Computed values

1. bare Cu2O(111), surface Cu atom (bonded to O, and to 2 C of the adsorbate; 0.4 Å below the adsorbate-free surface's top heavy atom) beside intact adsorbed Ru(EtCp)2, coverage 0.81 per nm²: HSE06 ΔSCF on r2SCAN+rVV10 geometries (remark: its lab check passed, but had no case like this; another termination may be more stable; the surface is metastable, as it has a lower form; less sure for a transition metal in a compound) core-level Cu 2p3/2 binding-energy shift (relative to the substrate's own line) 0.54 eV